Calculated properties

When Pd on the Ni site in CuAl2-type Ta2Ni (I4/mcm, #140) (site fraction 1/8) is calculated with r²SCAN, the lattice constant a is 6.218 Å, the lattice constant c is 4.869 Å, the mean distance from the doped site to its 10 nearest neighbours is 2.650 Å and the change in volume per atom is 1.483 %.
When As on the Ge site (site 3 of 3) in ordered RhGe0.75Si0.25 (Pm, #6) (site fraction 1/12) is calculated with r²SCAN, the lattice constant a is 5.615 Å, the lattice constant b is 3.296 Å, the lattice constant c is 6.390 Å, the mean distance from the doped site to its 8 nearest neighbours is 2.605 Å and the change in volume per atom is 0.453 %.